cubic perovskite KVF₃, neutral vacant vanadium site (Va_V), 40-atom cell by PBEsol (remark: not the ground state) -> net spin moment of the cell 19 μB, largest spin moment on one atom 1.969 μB
TiNbAu [No. 129], neutral antisite gold on the niobium sublattice (AuNb), 24-atom cell by PBEsol -> density of states within about 0.4 eV of the Fermi level 0.788 states/eV per atom
CdTe(010) [No. 61], 18.4 Å film by HSE06 -> electron affinity 3.81 eV [expt.: CdTe (F-43m): electron affinity = 4.28 eV (p-type)]
Sc₃HfCu₂(110) [No. 123], 9.0 Å film by vdW-DF3-opt1 (remark: doubtful: it includes the strain energy of another functional's geometry) -> surface energy 1.48 J/m2
InSb, titanium substitutional on indium (TiIn), 1 in 16 by WC (remark: doubtful: the moment doesn't fit the electron count, so bands are partly filled on this k-mesh) -> net spin moment of the cell 0.750 μB, largest spin moment on one atom 0.870 μB
CaTaNO₂(100) [No. 140], 10.9 Å film by MACE-MPA-0 (machine-learned potential) -> surface energy 0.98 J/m2
NbAu₄ [No. 139] by rev-vdW-DF2 (remark: doubtful: it includes the strain energy of another functional's geometry) -> formation energy -0.11 eV/atom
PtCu5Zn6 [Immm], (001) surface, 11.5 Å film by PBEsol -> mean distance to the nearest neighbour 2.535 Å, distance between the film's outermost nuclei 9.680 Å, shortest distance between two atoms 2.487 Å
Mg₅LaY₂(100) [No. 139], 7.9 Å film by PBEsol -> surface energy 0.98 J/m2
Sc4Ir3Ag [P4/mmm], neutral Ir vacancy (8-fold site), 32-atom cell, from the pure elements by r2SCAN -> formation energy 2.50 eV
VNi12Sb3 [P4/mmm] by r2SCAN -> density of states within about 0.4 eV of the Fermi level 0.823 states/eV per atom
Fe₄Ni₅ [No. 71] by PBEsol -> density of states within about 0.2 eV of the Fermi level 0.899 states/eV per atom, spin polarisation near the Fermi level -63.15 %, largest spin moment on one atom 2.615 μB
Ti3Cu2 [I4/mmm], (110) surface, 6.5 Å film by r2SCAN -> density of states within about 0.2 eV of the Fermi level 0.933 states/eV per atom
ScTi₂PtN [No. 140] by r2SCAN -> lattice constant a 5.729 Å, lattice constant c 8.799 Å
YBiO₂F₂ [No. 115], neutral vacant bismuth site (VBi), 24-atom cell by HSE06 -> calculated widest gap near the Fermi level 3.054 eV, calculated gap between filled and empty levels 0.000 eV, net spin moment of the cell 1 μB, largest spin moment on one atom 0.090 μB
Y6As5Bi [C2/m], (010) surface, 18.6 Å film by r2SCAN -> surface energy 1.52 J/m2
Pb4Sn3S2Te5 [P1], Al substituting for Sn (next to 3 S and 3 Te), 1 in 6 by PBEsol -> substitution energy 0.01 eV
AgAlS2 [P3m1], C substituting for S (4-fold site), 1 in 18 by optPBE-vdW -> net spin moment of the cell 1.999 μB, largest spin moment on one atom 0.407 μB
PtN₂O₂ [No. 166], nickel substitutional on platinum (NiPt), 1 in 7 by DD-RSH-CAM -> calculated gap between filled and empty levels 3.390 eV
ordered Sc₀.₂₅In₀.₂₅Ga₀.₅N(010) [No. 12], 4.7 Å film by HSE06 -> work function 4.61 eV
MnP-type PdSn(110), 9.9 Å film by HSE06 (remark: doubtful) -> density of states within about 0.2 eV of the Fermi level 0.252 states/eV per atom
Sr4Au2N [I4/mmm], neutral Sr vacancy (10-fold site), 35-atom cell by PBEsol -> density of states within about 0.4 eV of the Fermi level 0.504 states/eV per atom
Zr₃VN₄ [No. 166] by PBEsol -> lattice constant a 3.157 Å, lattice constant c 30.44 Å
Ta₃Ni [No. 223] by r2SCAN -> volume 16.2 Å³/atom
LaRuAsO(100) [No. 129], 6.1 Å film by HSE06 (remark: doubtful: it includes the strain energy of another functional's geometry) -> surface energy 1.47 J/m2
YCrO₃(001) [No. 62], 5.2 Å film by r2SCAN (remark: not the ground state) -> surface energy 1.74 J/m2
TiMoNi₂Al₄ [No. 25], manganese substitutional on molybdenum (MnMo), 1 in 4 by r2SCAN -> lattice constant a 2.843 Å, lattice constant b 4.320 Å, lattice constant c 8.954 Å, mean distance from the doped site to its 12 nearest neighbours 2.755 Å, change in volume per atom -0.397 %
ZnO, hafnium substitutional on zinc (HfZn), 1 in 18 by r2SCAN -> lattice constant a 3.280 Å, lattice constant c 5.274 Å, mean distance from the doped site to its 4 nearest neighbours 1.967 Å, change in volume per atom 3.373 %
In₅GaN₆ [No. 146] by r2SCAN -> calculated widest gap near the Fermi level 0.294 eV, calculated gap between filled and empty levels 0.294 eV
CdZn4Te5 [I-4], neutral Zn vacancy, 30-atom cell, from the pure elements by MACE-MPA-0 (machine-learned potential) -> formation energy 1.54 eV
AuInSn [P63mc], neutral In vacancy, 24-atom cell, from the pure elements by TM (remark: doubtful: it includes the strain energy of another functional's geometry) -> formation energy 0.85 eV
La₂RhAs₂(112̄0) [No. 194], 4.2 Å film by HSE06 -> work function 3.74 eV